compound	space group	theory	remark	enthalpy of mixing ΔH_mix from the P4/mmm end members NaLaTi₂O₆ and LiLaTi₂O₆ [meV atom⁻¹]
NaLiLa2Ti4O12	I4/mmm	MACE-MPA-0 (machine-learned potential)	doubtful: the cell and its end members may not have kept one structure	-0.686